Simulation summary

We ran PBEsol on HSE06 geometries on the point defect Rh_{Al} in corundum (Al₂O₃) (charge -2, spin 1, about C3 symmetry, nucleus: Rh with 6 O at 2.13 to 2.27 Å, part of the defect and with the most spin) (remark: transition-metal guests' couplings missed their lab check; the orbital term is left out, and may be large) and found that its A_iso(¹⁰³Rh) is 42.1 MHz and its anisotropic ¹⁰³Rh hyperfine constant b (A∥ = a + 2b) is 1.46 MHz.